formula & space group & case & method & result \\
\hline
monoclinic Al$_5$P$_2$As$_3$(010) slab & Cm & 7.9 Å thick & revPBE+D3(BJ) & E$_{vac}$ − E$_{CBM}$ 4.21 eV \\
marcasite-type RuSb$_2$ & - & neutral H interstitial defect ($\mathrm{H_{i}}$), 24-atom host supercell & DFT (PBE) & maximum atomic displacement in the host lattice 0.112 angstrom \\